DFT results

Crystal & Case & Functional & Remark & Initial mean ICOHP of intact Ga–N backbonds, surface Ga later bonded to 1 added Cl [eV] & Final-state average ICOHP of the unbroken back bonds to N of surface Ga atoms having 1 added Cl neighbours [eV] \\
\hline
initially bare GaN(10-10), after adsorbing 6.1 Cl per nm² & 0.99 nm² cell & r2SCAN+rVV10 & a rebuilt layer, which a real surface needn't reach; from a provisional projection & -6.31 & -5.88 \\